Simulation summary

With rev-vdW-DF2, we obtain for atomic H adsorbed on Al/Co-terminated CoAl(110) precovered with 7.7 Cl per nm² (0.91 nm² cell) a shortest H-Co distance (adsorbate H, surface Co) of 1.66 Å and a shortest H-Al distance (adsorbate H, surface Al) of 1.88 Å.